formula, system, theory, remark, ⁷¹Ga NMR quadrupolar coupling parameter C_Q [MHz]
amorphous InGaZnO4 (cooled at 270 K/ps), "Ga atom (bonded to 4 O; 3.67 Å from the defect) at an O vacancy holding two H (charge +2; as one H on metal and a hydroxyl; the missing O was bonded to 2 In and 2 Zn; nearest metals Zn at 1.7 Å, Zn at 1.9 Å, In at 2.9 Å, In at 3.4 Å and Ga at 3.5 Å)", HSE06 on r2SCAN geometries, such values missed their lab check; a learned potential made the glass; includes a lasting rearrangement of the glass, -19.4